Simulation summary

crystal, symmetry, case, functional, mean radial displacement of the defect's first coordination shell (positive outward) [angstrom], largest host-atom relaxation distance [angstrom]
anticotunnite rubidium sulfide, -, "neutral Rb vacancy (3-fold site), supercell size: 24 atoms", PBEsol, 0.256, 0.326
MgCdGe2As4, I-4, "neutral Ge on the Mg site, supercell size: 32 atoms", PBE, -0.059, 0.073
SnPbSe2, P4/mmm, "neutral Se vacancy (next to 2 Pb and 4 Sn), supercell size: 32 atoms", PBEsol, -0.090, 0.210
TiSi2O6, C222, "neutral Si vacancy, supercell size: 36 atoms", PBEsol, -0.296, 1.209
Tc2Al, I4/mmm, "neutral Tc vacancy, supercell size: 27 atoms", PBEsol, -0.027, 0.093
MoVSTe3, P3m1, "neutral Te vacancy (site 2 of 3), supercell size: 24 atoms", PBE+D3(BJ), 0.247, 1.778
SnPb2SiGe4, Amm2, "neutral Si vacancy, supercell size: 32 atoms", PBE, -0.613, 1.052
GeSi3C3Sn, Cm, "neutral Ge vacancy, supercell size: 32 atoms", r²SCAN, -0.178, 0.318
ZrAl3-type MgPd3, -, "neutral Pd vacancy (site 2 of 3), supercell size: 32 atoms", PBE, -0.030, 0.060
Ti2PtNiSi2, Pmn2_1, "neutral Ni on the Si site (next to 1 Ni, 3 Pt and 5 Ti), supercell size: 24 atoms", PBEsol, -0.029, 0.113
TaSi3C4, Cm, "neutral C vacancy (site 3 of 4), supercell size: 24 atoms", r²SCAN, 0.175, 1.534
Mg2GeSiN4, Pc, "neutral Si vacancy, supercell size: 32 atoms", PBE, 0.325, 0.397
B2NP, P3m1, "neutral B vacancy (3-fold site), supercell size: 36 atoms", r²SCAN, 0.379, 0.381
MgO, R-3m, "neutral O vacancy, under -2.4% of biaxial strain in the (111) plane, 32-atom cell", PBE, 0.004, 0.008
Cd5HgSe5Te, P3m1, "neutral Te on the Se site (site 5 of 5), supercell size: 36 atoms", PBEsol, 0.139, 0.144
NbWAl6, P4/mmm, "neutral Nb vacancy, 32-atom cell", r²SCAN, -0.049, 0.135
RhPt, R-3m, "neutral Pt vacancy, 32-atom cell", PBEsol, -0.054, 0.083
HfN, P63/mmc, "neutral Hf vacancy, 36-atom cell", r²SCAN, 0.105, 0.108
Hf4Co7Ge6, Im-3m, "neutral Hf vacancy, supercell size: 34 atoms", PBEsol, -0.069, 0.160
cubic strontium titanate, -, "neutral Sr vacancy, supercell size: 40 atoms", PBEsol, 0.082, 0.082
ZrGe3O8, Pmmm, "neutral Ge vacancy (site 3 of 3), 36-atom cell", PBEsol, 0.181, 0.641
In6AsSb5, P3m1, "neutral In vacancy (site 1 of 6), 36-atom cell", r²SCAN, -0.369, 0.431
HfSiS, P4/nmm, "neutral Si vacancy, -1% biaxial strain in the (001) plane, 24-atom supercell", PBEsol, -0.020, 0.081
ordered Ge0.625Si0.375, P3m1, "neutral Ge vacancy (site 3 of 5), supercell size: 32 atoms", PBE, -0.170, 0.385
Ga2Al2SbPAs2, Fmm2, "neutral P vacancy, supercell size: 32 atoms", r²SCAN, -0.137, 0.501
chalcopyrite CuAlS2, I-42d, "neutral Cu-on-Al antisite, 32-atom cell", r²SCAN, 0.010, 0.104
Sc2InAlN4, Pmm2, "neutral N vacancy (site 1 of 4), supercell size: 32 atoms", r²SCAN, 0.022, 0.368
Zr2Ta5C7, P-1, "neutral Zr on the Ta site (site 3 of 3), supercell size: 28 atoms", PBEsol, 0.045, 0.050
Sn4GeSeTe4, Cm, "neutral Sn vacancy (site 3 of 4), supercell size: 30 atoms", PBEsol, -0.015, 0.158
w-boron nitride, -, "neutral B vacancy, +1.5% biaxial strain in the (0001) plane, 48-atom supercell", PBE, 0.164, 0.175
TiTaW, Imma, "neutral W on the Ta site, supercell size: 36 atoms", PBEsol, -0.011, 0.016
WCr2P3, P-6m2, "neutral P vacancy (next to 6 Cr), supercell size: 24 atoms", PBEsol, 0.038, 0.098